Task: estimate the r2SCAN meta-GGA result for ordered Cs₀.₂₅K₀.₇₅Br in Im3̄m (remark: doubtful: it includes the strain energy of another functional's geometry).
Answer: mixing energy relative to KBr and CsBr in the Pm3̄m structure 27.40 meV per atom